Simulation summary

Task: estimate the r2SCAN+rVV10 result for the (10-10) face of Y₃CuGa₂Al₃ (P-62m, #189) (t_film = 17.9 Å).
Answer: average DOS within approximately ±0.2 eV of the Fermi level 0.373 states/eV per atom

Task: estimate the r2SCAN+D3(BJ) result for SrAg₂GaS₄ (I-42m, #121).
Answer: average DOS within approximately ±0.2 eV of the Fermi level 0.352 states/eV per atom

Task: estimate the WC result for NiGe₄ (P4/nbm, #125) (remark: doubtful).
Answer: average DOS within approximately ±0.2 eV of the Fermi level 0.354 states/eV per atom

Q: What does HSE06 give for the (110) surface of RuIr4Co3 (P4/mmm) (3.7 Å film)?
A: The average DOS within approximately ±0.2 eV of the Fermi level is 0.579 states/eV per atom, the spin polarization P close to the Fermi level is -16.72 % and the maximum spin magnetic moment on a single atom is 2.248 μ_B.

Q: What does r2SCAN+rVV10 give for CaFeCoC₂ (I-4m2, #119)?
A: The average DOS within approximately ±0.2 eV of the Fermi level is 0.402 states/eV per atom.

Task: estimate the r2SCAN result for the (110) surface of PdAl (P213) (3.4 Å film) (remark: doubtful).
Answer: average DOS within approximately ±0.2 eV of the Fermi level 0.567 states/eV per atom

Task: estimate the PBEsol result for the (11-20) face of MgCrF₆ (P312, #149) (t_film = 9.6 Å).
Answer: average DOS within approximately ±0.2 eV of the Fermi level 0.701 states/eV per atom, spin polarization P close to the Fermi level 96.76 % and maximum spin magnetic moment on a single atom 1.816 μ_B

Task: estimate the r2SCAN result for the (100) face of SrNiGeN (P4/nmm, #129) (t_film = 7.5 Å).
Answer: average DOS within approximately ±0.2 eV of the Fermi level 0.195 states/eV per atom

Q: What does r2SCAN give for the (100) face of Ta₂NbW₂Mo₄ (C2/m, #12) (t_film = 12.8 Å)?
A: The average DOS within approximately ±0.2 eV of the Fermi level is 0.705 states/eV per atom.

Task: estimate the HSE06 result for the (11-20) surface of SrYAu2Zn2 (P-3m1) (9.1 Å film) (remark: doubtful).
Answer: average DOS within approximately ±0.2 eV of the Fermi level 0.614 states/eV per atom

Task: estimate the rSCAN result for hcp Hf (P63/mmc).
Answer: average DOS within approximately ±0.2 eV of the Fermi level 0.675 states/eV per atom

Task: estimate the PBEsol result for the (101) surface of Ru2IrCuAl2 (P4/mmm) (8.4 Å film).
Answer: average DOS within approximately ±0.2 eV of the Fermi level 1.026 states/eV per atom

Task: estimate the HSE03 result for the (010) face of Hf₂S₃ (C2/m, #12) (t_film = 5.3 Å).
Answer: average DOS within approximately ±0.2 eV of the Fermi level 0.298 states/eV per atom

Q: What does HISS+SOC give for a (100) slab of IrZn₈ (parent-cubic {110} orientation, thickness of about 8 Å, with replacement of the outermost zinc by mercury)?
A: The average DOS within approximately ±0.2 eV of the Fermi level is 0.254 states/eV per atom.

Task: estimate the r2SCAN result for the (001) face of alpha-iron disilicide (t_film = 15.3 Å).
Answer: average DOS within approximately ±0.2 eV of the Fermi level 0.403 states/eV per atom

Q: What does OFR2 give for the (110) face of TiVWMn (F-43m, #216) (t_film = 10.6 Å)?
A: The average DOS within approximately ±0.2 eV of the Fermi level is 1.222 states/eV per atom.